Crystal, Symmetry, System, Method, Remark, Result
subsurface F_i beneath Co/Si-terminated CoSi2(110), -, "least strongly bound atom of the F adlayer (9.9 nm⁻², 8 per cell), lowest-energy site at a depth of up to 2.15 Å, other adatoms remaining on the surface", r2SCAN+rVV10 on rescaled rev-vdW-DF2 geometries, "the same calculation in rev-vdW-DF2 missed its lab check on pure metals; the layer reconstructs the surface, and other reconstructions may be lower; reference state: metastable, as a structure with a displaced host atom lies lower", energy relative to F on the surface 3.28 eV
polar orthorhombic HfO2 (space group Pca2_1) with 6.25% of the cations replaced by Y and 3.12% by Mo, -, "no applied stress, one SQS realization with cell contents Hf29Y2MoO64", HSE06, not checked against measurements, mean optical permittivity 4.47
cubic boron nitride (BN), F-43m, "Mg–Mg defect pair (MgB–MgB), energetically preferred configuration in each charge state", r2SCAN, not checked against measurements, transition level above valence band (0/-1) 0.36 eV; pressure coefficient of the transition level's height above the valence band (0/-1) 2 meV/GPa; pressure coefficient of the transition level's depth below the conduction band (0/-1) 1 meV/GPa
β-Si3N4(0001) with 6.0 NH2 and 6.0 NH per nm², -, "band of the twist of NH2 bonded to Hf and N (mixed with the rock of NH2 bonded to Hf and N; bend of NH bonded to Hf and N; one mode per cell) at the reacting site after the step N-HfCl3* + N2H4 → N-HfCl2(NHNH2)* + HCl (earlier: HfCl4 binds at N-H and loses Cl as HCl), 1.5 nm² cell", PBEsol, "not checked against measurements; the product may have lower forms; rough, from few k-points", "infrared intensity (per cell, summed over both in-plane directions) 41 km/mol"
pristine (101) facet of anatase TiO2, -, "surface Ti atom (bonded to 5 O, and to N of the adsorbate; 0.4 Å below the adsorbate-free surface's top heavy atom) beside the adsorbed product of the step SiH3* → SiH2* + H* (earlier: SiH3(NiPr2) dissociates at its bond to NiPr2), 0.86 nm⁻² coverage", HSE06 ΔSCF on r2SCAN+rVV10 geometries, "its lab check passed, but had no case like this; the product may have lower forms; less sure for a transition metal in a compound", core-level Ti 2p3/2 binding-energy shift (relative to the substrate's own line) -0.89 eV
amorphous gallium zinc oxide (2:1 Ga:Zn) with one O replaced by F, -, "O site, d(Ga–O) = 1.84, 1.88 Å and d(Zn–O) = 1.96 Å in the defect-free cell", r2SCAN, a learned potential made the glass; not checked against measurements; one site in one model; includes a lasting rearrangement of the glass, "reaction energy of filling the O vacancy (negative if favourable) (from ½F2, charge 0 when empty and +1 when filled, Fermi level at the conduction band minimum) -4.72 eV; reaction energy of filling the O vacancy (negative if favourable) (from ½F2, charge +2 when empty and +1 when filled, Fermi level at the conduction band minimum) -5.32 eV"
"SiC (polytype 3C, space group F-43m, dopant Mg, Si-site dopant occupancy 3.12%, concentration 1.5×10²¹ cm⁻³)", -, "without spin-orbit coupling, periodic arrangement of neutral dopant atoms, undoped bulk r2SCAN cell dimensions", r2SCAN, not checked against measurements; its carriers are neither clearly free nor bound, magnetic moment per dopant 2 μB; magnetic moment on Mg 0.05 μB; magnetic moment on Mg's neighbors 0.69 μB
the transition state of the gas-phase abstraction Ru(CH2CHCHCH2)(PhEt) + O → Ru(cyclo[C(CH2CH2)CHCHCHCHCH])(CH2CHCHCH2) + OH, -, triplet path; PhEt: ethylbenzene, ωB97X-V, -, C-H distance (breaking bond) 1.38 Å; C-H Mayer bond order (breaking bond) 0.48; O-H distance (forming bond) 1.13 Å; O-H Mayer bond order (forming bond) 0.58
clean Co(0001), -, "ordered monolayer of the carboxylic acid C8H8O2 (R-COOH → RCOO* + ½ H2, R = benzyl), grafting density 3.81 molecules/nm², 2 per simulation cell", rev-vdW-DF2, this kind of calculation missed its lab check; such tilts were far too large, mean tilt of the tails from the surface normal 67 degrees
"O-precovered Ru(0001) (0.25 ML, hcp sites, 2×2)", -, "C atom (bonded to 3 H and C; one of 2 alike) of intact adsorbed HNEt2, 0.99 nm⁻² coverage", r2SCAN ΔSCF on r2SCAN+rVV10 geometries, not checked against measurements; the hole is probably overscreened in this small cell, "core-level C 1s binding-energy shift (relative to C bonded to 3 H and C in gaseous HNEt2, after adding the adsorbate-free surface's work function) -0.71 eV; final-state (screening) part of the C 1s shift (relative to C bonded to 3 H and C in gaseous HNEt2, after adding the adsorbate-free surface's work function) -1.90 eV"
ferroelectric orthorhombic hafnium(IV) oxide, -, "Mg–Si defect pair (MgHf–SiHf), q = -1, S = 1/2, approximately C1 symmetry", HSE06, this charge is never the stable one; the electron may be partly the host's own, net spin on all the Hf atoms -0.01 electrons; net spin on all the Mg atoms 0.00 electrons; net spin on all the O atoms 1.02 electrons; net spin on all the Si atoms -0.01 electrons
monoclinic P21/c Hf0.5Zr0.5O2 co-doped with Ca (6.25%) and Ta (12.5%) on the cation sublattice, -, "no applied stress, one SQS realization with cell contents Hf13Zr13Ta4Ca2O64", r2SCAN+rVV10, -, mean Born effective charge of Ta 6.13 e; mean Born effective charge of Hf 5.20 e; mean Born effective charge of Zr 5.29 e; mean Born effective charge of Ca 2.55 e; mean Born effective charge of O -2.59 e
wurtzite gallium mononitride, -, "Sn–vacancy defect pair (SnGa–VGa), Q = +1, S = 3/2, point group ~Cs", r2SCAN on HSE06 geometries, the ground state is unsure, net spin on all the Ga atoms -0.04 electrons; net spin on all the N atoms 3.05 electrons; net spin on all the Sn atoms 0.00 electrons
the reaction MoOCl4* → MoOCl3* + Cl* on Si-terminated Mo3Si(110) precovered with 5.2 I per nm², -, 1.35 nm² cell, rev-vdW-DF2, "this method missed its lab check on clean surfaces' barriers; only an estimate, as no saddle converged", activation barrier from the adsorbed reactant 0.54 eV
trigonal tungsten hemicarbide (W2C), P-31m, "O interstitial (O_i), O absorbed from O2 gas into its preferred site, coordinated to 4 W and 3 C", r2SCAN+rVV10 on rescaled r2SCAN geometries, not checked against measurements, solution energy (without zero-point energy) -0.59 eV; solution energy (with zero-point energy from r2SCAN) -0.54 eV
cubic magnesium monoxide (MgO), Fm-3m, "N–vacancy defect pair (NO–VMg), charge 0, spin 1/2, about Cs symmetry, nucleus: N with 1 O at 1.42 Å and 3 Mg at 2.10 to 2.21 Å, part of the defect and with the most spin", PBEsol on HSE06 geometries, this charge is never the stable one, isotropic ¹⁴N hyperfine coupling a 23.8 MHz; axial ¹⁴N hyperfine coupling b (A∥ = a + 2b) 31.4 MHz; quadrupole coupling eQVzz/h of ¹⁴N -7.60 MHz; net spin on the atom (in its Voronoi cell) 0.628 electrons